Calculated properties

r2SCAN meta-GGA gives Cu diffusion along the Σ5 (001) twist grain boundary in fcc Rh (remark: this method missed its lab check) an E_m of the substitutional Cu–Rh vacancy pair along [310] of 0.54 eV and an E_m of the substitutional Cu–Rh vacancy pair along [-130] of 0.54 eV.